First-principles data

| Formula | Case | Functional | Clamped-ion elastic stiffness constant c33 [GPa] |
|---|---|---|---|
| polar orthorhombic (Pca21) Hf0.5Zr0.5O2 with Y on 6.25% of the cation sites and P on 6.25% of the cation sites | stress-free, one quasi-random Hf14Zr14Y2P2O64 cell, single domain, axis 1 the long one and 3 along the polarization as counted from fluorite | r²SCAN+rVV10 | 416 |